{"formula": "trigonal ordered Sn0.75Ge0.25Te", "sg": "P3m1", "xc": "HSE06", "remark": "doubtful: it includes the strain energy of another functional's geometry", "heat of formation [eV/atom]": -0.15}
{"formula": "ScTiB4", "sg": "P6/mmm", "xc": "OFR2", "heat of formation [eV/atom]": -0.98}
{"formula": "orthorhombic scandium sesquiselenide", "sg": "Pnma", "xc": "SCAN", "remark": "doubtful: it includes the strain energy of another functional's geometry", "heat of formation [eV/atom]": -1.81}
{"formula": "orthorhombic In2Ga4AlP7", "sg": "Imm2", "xc": "r²SCAN+D3(BJ)-ATM", "remark": "doubtful: it includes the strain energy of another functional's geometry", "heat of formation [eV/atom]": -0.49}
{"formula": "monoclinic VSn3Se8", "sg": "P2/m", "xc": "LDA", "remark": "doubtful: it includes the strain energy of another functional's geometry", "heat of formation [eV/atom]": -0.36}
{"formula": "YFCl2", "sg": "C2/c", "xc": "PBEsol", "heat of formation [eV/atom]": -2.96}
{"formula": "tetragonal Cs2SeF2Cl4", "sg": "I4/mmm", "xc": "r²SCAN", "heat of formation [eV/atom]": -1.69}
{"formula": "Mg2CdZnTe4", "sg": "Cm", "xc": "PBEsol", "heat of formation [eV/atom]": -0.59}